When vanadium replacing Ti in rutile TiO2 (charge 0, spin 1/2, about C2v symmetry, nucleus: Ti with 6 O at 1.90 to 2.01 Å, 2.92 Å from the atom with the most spin, mean of 2 alike) is calculated with DD-PBE0 on HSE06 geometries (remark: not checked against measurements; its structure isn't quite that of the measured centre), the e²qQ/h of ⁴⁷Ti is -18.9 MHz.